Sb on Ge's site at the I3 (T2) stacking fault on (0001) in Ge in P63/mmc (charge +1) was studied in r2SCAN (VASP), where its Bader charge of Sb (on the site nearest the fault plane) equals 0.0 e, its shortest Sb-Ge distance (on the site nearest the fault plane) equals 2.629 Å, its displacement of Sb off its site (on the site nearest the fault plane) equals 0.00 Å, its Bader charge of Sb (far from the fault) equals 0.0 e, its shortest Sb-Ge distance (far from the fault) equals 2.630 Å and its displacement of Sb off its site (far from the fault) equals 0.01 Å.

Within DFT-r2SCAN, an additional Sb atom in porous low-k organosilicate (SiCOH) containing two CH3 groups for every three Si (charge -1, mean over cells' lowest sites) (remark: the glass is a bond-switching model) is found to have a Bader charge of Sb of -0.13 e and a net spin moment of 0 μB.